Calculated properties

YNi4GaAl2 in R-3m, (10-10) surface, 5.8 Å film by HSE06 → calculated E_gap 0.0 eV
Sr3Sb2S4Te2 in R-3m, Vac_S⁰ (next to 3 Sb and 3 Sr), 33-atom supercell, elemental reference states by rev-vdW-DF2 (remark: doubtful: it relaxed to a cell whose proportions differ from the given one's by over 8%) → ΔEf 2.8 eV
Pt4La2GeSi3 in P-4m2, N_i⁰, 30-atom simulation cell by HSE06 → density of states N(E) averaged over approximately EF ± 0.4 eV 0.320 states/eV per atom
HfZrO4 in P-4m2, Ta substituting for Hf, under +1.2% of biaxial strain in the (001) plane, 25% Ta by LDA (remark: doubtful: the moment doesn't fit the electron count, so bands are partly filled on this k-mesh) → total spin magnetic moment of the cell 0.508 Bohr magnetons, highest spin magnetic moment among all atomic sites 0.383 Bohr magnetons
SnTl2HgI4 in C2/m, (010) face, 7.0 Å thick layer by HSE06 → CBM depth below vacuum 3.5 eV
CrHf2N3 in Immm by MACE-MPA-0 (machine-learned potential) → V/N 11 Å³/atom
CuNi2Co in R-3m, (11-20) face, 6.2 Å thick layer by PET-OMat-S (machine-learned potential) → E_surf 2.3 J m⁻²
ZnNiBa2 in R3m, (11-20) face, 4.3 Å thick layer by HSE06 → calculated E_gap 0.0 eV
SrGe2I6, Vac_I⁰ (next to 1 Ge and 2 Sr) in a sheet, 27-atom supercell, elemental reference states by HSE06 (remark: doubtful: it includes the strain energy of another functional's geometry) → ΔEf 2.7 eV
CrHfS2Te2 in P2/m, ultrathin sheet, 1-layer-thick film by r²SCAN+rVV10 → work function 5.6 eV
LaCuO3 in Pbcm, (010) surface, 19.0 Å film by GGA-PBEsol → CBM depth below vacuum 4.2 eV
MgCs4As2 in R-3m by r²SCANh → V/N 49 Å³/atom
SnPbK2As2 in P3m1, (11-20) face, 6.3 Å thick layer by GGA-PBEsol → E_surf 0.4 J m⁻²
Pb4Th5 in P6_3/mcm, Bi_Pb (8-fold site), site fraction 1/16 by SevenNet-l3i5 (machine-learned potential) → substitution energy E_sub -0.5 eV
PbBaCl4 in P4/mmm by GGA-PBEsol → bulk modulus B0 38 GPa
Al2In3PN3As in Pm by PET-OMAD-S (machine-learned potential) → bulk modulus B0 88 GPa
Pt5Rh5Nb2 in C2/m, (100) face, 10.4 Å thick layer by r²SCAN → density of states N(E) averaged over approximately EF ± 0.2 eV 1.046 states/eV per atom
CrAg2O2 in P-3m1, (10-10) face, 10.1 Å thick layer by MS-B86bl → density of states N(E) averaged over approximately EF ± 0.2 eV 0.267 states/eV per atom, spin polarization near the Fermi level 66.43 %, highest spin magnetic moment among all atomic sites 2.807 Bohr magnetons
Al6CuTi in Cmmm, C_i⁰, 32-atom supercell, elemental reference states by GGA-PBEsol → ΔEf 1.8 eV
Pd5ScTe in P4/mmm by optB88-vdW → density of states N(E) averaged over approximately EF ± 0.4 eV 0.385 states/eV per atom
PbTe3 in P4/nmm, (100) face, 6.7 Å thick layer by PET-OMAD-S (machine-learned potential) → E_surf 0.3 J m⁻²
ZnCdSe2 in R3m, (11-20) face, 10.3 Å thick layer by r²SCAN → ionization potential (IP) 5.9 eV
Pt3TaSe8 in P-3m1, P_Se (site 2 of 4), site fraction 1/24 by rVV10 → substitution energy E_sub 0.4 eV
SnAlPt5 in P4/mmm, Sn_Pt⁰ (11-fold site), 28-atom supercell, elemental reference states by TM (remark: doubtful: it includes the strain energy of another functional's geometry) → ΔEf -0.3 eV